Computed values

[r2SCAN] intermetallic Ta4CrMn (space group P4/mmm): maximum ρλ over the transport axes = 17.4 ×10⁻¹⁶ Ω m², current spin polarization = -5 %
[r2SCAN] Ba3Yb2O5Te (space group P4/mmm): Pugh ratio (K/G) = 2.03, v_l = 4.13 km s⁻¹, sound velocity v_T (shear mode) = 2.25 km s⁻¹, average speed of sound = 2.51 km s⁻¹, Debye temp. = 273 K, minimum lattice thermal conductivity κ_min = 0.64 W/m-K
[r2SCAN] NdNi2As2 (neodymium nickel arsenide) (space group I4/mmm): imaginary part of the interband dielectric function at 3 eV = 9.8, imaginary part of the interband dielectric function at 5 eV = 8.6
[HSE06] LiScSi2O6 (space group P21/c): computed smallest direct gap = 7.20 eV, computed band-gap energy (incl. SOC) = 7.06 eV